First-principles data

r2SCAN-D4//ωB97X-D3(BJ) gives gas-phase dissociative attachment (e + RuF2(OH) → OH + RuF2⁻) (remark: not checked against measurements) a thermochemical threshold energy at 0 K of 0.80 eV. r2SCAN-D4//ωB97X-D3(BJ) predicts that the gas-phase ion-pair formation e⁻ + SnClI → SnI⁺ + Cl⁻ + e⁻ (remark: not checked against measurements) has a thermochemical threshold energy at 0 K of 7.35 eV. B2GP-PLYP-D3(BJ)//ωB97X-D3(BJ) gives the gas-phase dissociative ionization e⁻ + SiMe3(NHMe) → SiMe2(NHMe)⁺ + CH3 + 2 e⁻ (remark: not checked against measurements) a thermochemical threshold energy at 0 K of 9.25 eV. PBE0-D3(BJ)//ωB97X-D3(BJ) predicts that the gas-phase dissociative electron attachment e⁻ + Ta(NEt)I3 → Ta(NEt)I2⁻ + I (remark: not checked against measurements; a ground state's spin is unsure) has a thermochemical threshold energy at 0 K of 1.96 eV. B2GP-PLYP-D3(BJ)//ωB97X-D3(BJ) predicts that gas-phase negative ion formation via e⁻ + HCN → CN⁻ + H (parent molecule: hydrogen cyanide) (remark: not checked against measurements) has a thermochemical threshold energy at 0 K of 1.51 eV. CCSD(T)//ωB97X-D3(BJ) gives the gas-phase dissociative ionization e⁻ + Se(OMe)2 → Se(OMe) + OCH3⁺ (rearranged) + 2 e⁻ (remark: not checked against measurements) a thermochemical threshold energy at 0 K of 9.65 eV. ωB97M-V//ωB97X-D3(BJ) gives dissociative electron capture by HfO(OH)2 in the gas phase giving HfO(OH) + OH⁻ (remark: not checked against measurements) a thermochemical threshold energy at 0 K of 3.52 eV. r2SCAN-D4//ωB97X-D3(BJ) predicts that the gas-phase ion-pair formation e⁻ + Ga(NEt2)3 → Ga(NEt2)2⁻ + NEt2⁺ (rearranged) + e⁻ (remark: not checked against measurements) has a thermochemical threshold energy at 0 K of 6.58 eV.